DFT results

At the r²SCAN level, a (111)-oriented surface of Y2GaAs (Cmcm, no. 63) shows a work function of 3.60 eV.
According to r²SCAN, the (121) surface of Ba2Pt3Ge5 (Ibam) has a work function of 2.39 eV.
At the r²SCAN level, a (110)-oriented surface of Nb5Te4 (I4/m, no. 87) shows a work function of 4.06 eV.
According to r²SCAN, a (10-16)-oriented surface of ScNi2Ge (P63/mmc, no. 194) (spin polarization neglected) has a work function of 3.67 eV.